DFT results

RPBE ΔSCF on r2SCAN+rVV10 geometries gives a surface Ni atom (bonded to 4 Si, and to C of the adsorbate; 0.3 Å above the adsorbate-free surface's top heavy atom; one of 2 alike) beside intact adsorbed W(CO)6 on bare NiSi (010) substrate (Pnma axes, b < a, c) (areal coverage of 0.89 per square nanometer) (remark: its lab check passed, but had no case like this; the thin slab distorts; the surface is metastable, as it has a lower form; its calibration, in a metal, may not carry over; a bond of the surface opens) a Ni 2p3/2 core-level binding energy (CLBE, Fermi-level reference, aligned to one measured peak) of 853.35 eV.

PBEsol ΔSCF on r2SCAN+rVV10 geometries predicts that a surface Ni atom (bonded to H, 6 Al and 3 Ni, and to As of the adsorbate; level with the adsorbate-free surface's top heavy atom; one of 2 alike) beside reacted AsH3 (split into AsH (on Al and Ni) and 2 × H (on Ni)) on pristine NiAl (110) facet (areal coverage of 1.08 per square nanometer) (remark: its lab check passed, but had no case like this; other products may be lower) has a Ni 2p3/2 core-level binding energy (CLBE, Fermi-level reference, aligned to one measured peak) of 852.88 eV and a ΔBE(Ni 2p3/2) vs. the substrate peak of 0.01 eV.